Computed values

Formula; Symmetry; Theory; Remark; Result
Ca5In2Sb6; Pbam; r²SCAN+rVV10; -; E_f -0.9 eV/atom
YNi5(20-21) surface; P6/mmm; r2SCAN; -; workfunction 4.0 eV
Tm3B5O12; Pmna; r2SCAN; -; electronic dielectric permittivity εel (r2SCAN meta-GGA) 3.38
Mg3AlSbO7; I4mm; r2SCAN; -; E_f -2.3 eV/atom
ThHfN2; I41/amd; r2SCAN; -; magnetization M 0.0 μB per atom
Pt8In2P(001) surface; P4/mmm; r2SCAN; -; workfunction 5.4 eV
K2MgSnTe4; I-42m; phonons at Γ and the response to a field (r²SCAN+rVV10); -; "relative permittivity εr (static, AMSET input) 9.6; polar phonon effective energy ħω_eff 20 meV"
VCrB2; Amm2; linear response in r²SCAN; -; EPC constant λ 0.47
BaCu(AsO4)F; P212121; r²SCAN+U; the magnetic order is undecided; magnetization M 0.1 μB per atom
Ti2ZnB2; Cmmm; r2SCAN; -; r2SCAN electron-phonon resistivity at 300 K in the lowest-resistivity direction 12.49 μΩ cm
In3S4; C2/m; phonons alone in r²SCAN, at 300 K; -; electron MFP at 300 K from r²SCAN 4.7 nm
LaTb4S6; Cmcm; r2SCAN; 4f moments left out; magnetization M 0.0 μB per atom